Calculated properties

Within PBEsol on HSE06 geometries, B on C's site next to N on C's site in C in Fd-3m (charge -1, spin 1/2, about Cs symmetry, nucleus: C with 4 C at 1.53 to 1.55 Å, 2.36 Å from the atom with the most spin) is found to have an isotropic HFCC for ¹³C of 31.1 MHz, a ¹³C anisotropic hyperfine parameter b (A∥ = a + 2b) of 1.92 MHz and a net spin within the atom's Voronoi cell of 0.024 electrons.
Within DD-PBE0 on HSE06 geometries, the B(Si)–Mg(Si) pair in 4H-carborundum (4H polytype, charge 0, spin 3/2, on the quasi-cubic site of Si and the quasi-cubic site of Si, about C1 symmetry, nucleus: C with 1 B at 1.77 Å and 3 Si at 1.89 to 1.90 Å, 2.62 Å from the atom with the most spin) (remark: the ground state is unsure) is found to have an isotropic HFCC for ¹³C of 17.0 MHz, a ¹³C anisotropic hyperfine parameter b (A∥ = a + 2b) of 3.41 MHz and a net spin within the atom's Voronoi cell of 0.111 electrons.